Simulation summary

1. AlF3/α-AlF3(01-12) with one AlF3 unit added, reaction Al* + F* + Hacac(g) → Al(acac)* + HF(g) at the added Al atom (originally bonded to 5 F), lateral cell area of 1.92 nm²: rev-vdW-DF2//r2SCAN+rVV10 (remark: not checked against measurements; a state may be metastable) energy of reaction for ligand uptake -0.63 eV
2. Cl-terminated (-111) surface of monoclinic HfO2 with 9.2 Cl atoms per nm², reaction Hf* + Cl* + H(Me2amd)(g) → Hf(Me2amd)* + HCl(g) (Me2amd = N,N'-dimethylacetamidinate) at a top Hf atom (originally bonded to 4 O and 3 Cl), lateral cell area of 1.31 nm²: r2SCAN+rVV10 (remark: not checked against measurements; includes the strain of a crowded layer; may include a rearrangement of the surface) energy of reaction for ligand uptake -0.78 eV
3. clean α-Al2O3(0001), reaction Al* + H(Me2amd)(g) → Al(Me2amd)* + H* (on O) (Me2amd = N,N'-dimethylacetamidinate) at a top Al atom (originally bonded to 3 O), lateral cell area of 1.37 nm²: r2SCAN+rVV10 (remark: not checked against measurements; a state may be metastable) energy of reaction for ligand uptake -2.51 eV
4. HfF4(100), reaction HfCl2* + F* + HCl(g) → HfCl3* + HF(g) at a top Hf atom (originally bonded to 6 F), lateral cell area of 1.52 nm²: r2SCAN+rVV10 (remark: not checked against measurements; a state may be metastable) energy of reaction for ligand uptake 0.60 eV
5. ZnF2(110), reaction ZnBr* + F* + SiBr4(g) → ZnBr2* + SiFBr3(g) at a top Zn atom (originally bonded to 5 F), lateral cell area of 1.65 nm²: r2SCAN+rVV10 (remark: not checked against measurements) energy of reaction for ligand uptake -0.91 eV
6. amorphous HfF4, reaction HfI2* + F* + HI(g) → HfI3* + HF(g) at a top Hf atom (originally bonded to 6 F), 1.39 nm² cell: ωB97M-V//r2SCAN+rVV10 (remark: not checked against measurements; a state may be metastable; one site of one small amorphous model) energy of reaction for ligand uptake 0.60 eV
7. amorphous-phase ZrF4, reaction Zr* + F* + Hacac(g) → Zr(acac)* + HF(g) at a top Zr atom (originally bonded to 6 F), lateral cell area of 1.39 nm²: ωB97M-V//r2SCAN+rVV10 (remark: not checked against measurements; one site of one small amorphous model) energy of reaction for ligand uptake -0.81 eV
8. pristine rutile TiO2(110), reaction Ti* + Hhfac(g) → Ti(hfac)* + H* (on O) at a top Ti atom (originally bonded to 5 O), lateral cell area of 1.15 nm²: r2SCAN+rVV10 (remark: not checked against measurements; sensitive to the slab's thickness) energy of reaction for ligand uptake -2.25 eV
9. (010) surface of fluorinated β-Ga2O3, 11.6 F atoms/nm², reaction Ga* + F* + Hdmae(g) → Ga(dmae)* + HF(g) (dmae = 2-dimethylaminoethoxide) at a top Ga atom (originally bonded to 3 F and 2 O), lateral cell area of 1.37 nm²: HSE06-D3(BJ)//r2SCAN+rVV10 (remark: not checked against measurements; the surface is metastable, as it has a lower form) energy of reaction for ligand uptake -1.62 eV
10. α-cristobalite SiO2(101) with an F coverage of 4.9 nm⁻², reaction Si* + F* + Ga(NMe2)3(g) → Si(NMe2)* + GaF(NMe2)2(g) at a top Si atom (originally bonded to 3 O and 1 F), lateral cell area of 1.63 nm²: ωB97M-V//r2SCAN+rVV10 (remark: not checked against measurements) energy of reaction for ligand uptake -0.10 eV
11. LaCl3(10-10), reaction La* + Cl* + Hacac(g) → La(acac)* + HCl(g) at a top La atom (originally bonded to 8 Cl), lateral cell area of 1.96 nm²: rev-vdW-DF2//r2SCAN+rVV10 (remark: not checked against measurements) energy of reaction for ligand uptake -0.22 eV
12. adsorbate-free wurtzite ZnO(10-10), reaction Zn* + CH3COOH(g) → Zn(CH3COO)* + H* (on O) at a top Zn atom (originally bonded to 3 O), lateral cell area of 1.34 nm²: rev-vdW-DF2//r2SCAN+rVV10 (remark: not checked against measurements) energy of reaction for ligand uptake -2.08 eV
13. GaF3(01-12) at its fivefold site, reaction Ga(OCH3)* + F* + Si(CH3)3(OCH3)(g) → Ga(OCH3)2* + SiF(CH3)3(g) at a top Ga atom (originally bonded to 5 F), 2.01 nm² cell: r2SCAN+rVV10 (remark: not checked against measurements; a state may be metastable) energy of reaction for ligand uptake -0.31 eV
14. InF3(01-12), reaction In* + F* + Sn(acac)2(g) → In(acac)* + SnF(acac)(g) at a top In atom (originally bonded to 6 F), 1.17 nm² cell: RPBE//r2SCAN+rVV10 (remark: not checked against measurements) energy of reaction for ligand uptake -0.20 eV
15. fluorinated m-HfO2(-111), F areal density 18.3 × 10¹⁴ cm⁻², reaction HfBr* + F* + SiBr4(g) → HfBr2* + SiFBr3(g) at a top Hf atom (originally bonded to already come out onto the surface, 6.3 Å from its site, and has 6 F), reconstructed surface, 1.31 nm² cell: HSE06-D3(BJ)//r2SCAN+rVV10 (remark: not checked against measurements; the surface has many rebuilt forms, and lower ones may exist; the surface is metastable, as it has a lower form) energy of reaction for ligand uptake -0.29 eV
16. fluorinated In2O3(111) surface of the bixbyite phase at a F coverage of 3.4 nm⁻², reaction In* + F* + CH3OH(g) → In(OCH3)* + HF(g) at a top In atom (originally bonded to 3 O and 3 F), lateral cell area of 1.78 nm²: ωB97M-V//r2SCAN+rVV10 (remark: not checked against measurements) energy of reaction for ligand uptake 0.02 eV